F<sub>4</sub>Ge (I-43m) by HSE06+D3 => D<sub>calc</sub> 3.006 g/cm3, mean NN distance 1.690 Å, unit cell dimension a 5.476 Å, average nearest-neighbor distance at the 4-coordinate Ge site 1.690 Å; vs observed: density = 3.148 g/cm³ (solid), a = 5.485 Å (cubic, 213 K)
BaGa<sub>2</sub>PtZn (I-4m2) by r2SCAN meta-GGA => D<sub>calc</sub> 8.145 g/cm3, mean NN distance 2.745 Å, unit cell dimension a 4.529 Å, c-axis length 10.68 Å, average nearest-neighbor distance at the 4-coordinate Pt site 2.556 Å
Al<sub>2</sub>GaN<sub>3</sub> (P-3m1) by DFT (PBEsol) => D<sub>calc</sub> 5.296 g/cm3, mean NN distance 2.042 Å, unit cell dimension a 2.903 Å, c-axis length 7.116 Å, average nearest-neighbor distance at the 6-coordinate Al site 2.036 Å
In<sub>4</sub>NiRh<sub>2</sub> (I4/mmm) by r2SCAN meta-GGA => D<sub>calc</sub> 9.506 g/cm3, mean NN distance 2.738 Å, unit cell dimension a 6.346 Å, c-axis length 6.279 Å, average nearest-neighbor distance at the 6-coordinate In site 2.738 Å